We ran r2SCAN on C2MoSc [P6_3/mmc, no. 194] and found that its calculated band gap is 0.0 eV.
When Br3PSr3 [Pm-3m, no. 221] is calculated with DSH, the calculated band gap is 3.1 eV.
We ran HSE06@PBE on PbSb2O6-type CaSb2O6 [P-31m] (-3% biaxial strain in the (0001) plane) and found that its calculated band gap is 5.2 eV. Measurements on unstrained CaSb2O6 (layered structure, P-31m) find a band gap of 3.6 eV.
We ran MS2 on AgPbSeF [P4/nmm] and found that its calculated band gap is 1.3 eV.
We ran r2SCAN on ordered Sn0.5Ge0.5O2 [Cmmm, no. 65] and found that its calculated band gap is 1.8 eV.
When Sc3In3HfSe8 [R-3m] is calculated with HSEsol, the calculated band gap is 0.5 eV.
We ran evGW0@r2SCAN on AuLaO2S [P2_1, no. 4] and found that its calculated band gap is 3.1 eV.
When PtS4Se2Ti2 [P3m1, no. 156] is calculated with r2SCAN+D3(BJ), the calculated band gap is 0.0 eV.